O interstitial in low-density amorphous InGaZnO<sub>4</sub> (5.53 g/cm³), mean across sites; DD-PBE0 (remark: a learned potential made the glass; not checked against measurements, and a related check on crystals missed); transition level ε(0/-2) measured down from the CBM: 1.57 eV; transition level ε(0/-2) measured from the VBM: 2.05 eV